DFT results

Q: What does HISS+SOC give for Pb2HfTiO6 (Imm2)?
A: The mean electron mass is 0.41 m_e.

Q: What does DFT-LDA give for FeSi-type RuSi (P213)?
A: The volume is 13 Å³/atom.

Task: estimate the HSE06 hybrid DFT result for monoclinic Pd4Pt4Zr (Cm, monoclinic).
Answer: energy of formation -0.6 eV/atom

Task: estimate the DFT (PBEsol) result for Cs2Cd2SSe2 (C2/m) (+2% biaxial strain in the (100) plane) (remark: without LO-TO splitting).
Answer: top optical phonon 332 cm-1

Task: estimate the AM05 result for trigonal Mg2S3Zn (P-3m1, trigonal).
Answer: computed smallest direct gap 2.178 eV

Q: What does PBEsol+D4 give for ceria (cerium(IV) oxide) (Fm-3m, cubic) (+4.5% shear, axes [001] and [110])?
A: The energy relative to the unstrained cell is 5.127 meV/atom and the shear stress is 2.813 GPa.

Q: What does DFT (PBEsol) give for rhombohedral TlSbF6 (thallium(I) hexafluoroantimonate) (R-3, rhombohedral)?
A: The energy of formation is -2.2 eV/atom.

Q: What does PBEsol+D3 give for rhombohedral HgMgTe5Zn3 (R3m, rhombohedral)?
A: The hole mass (harmonic mean over directions) is 0.191 m_e.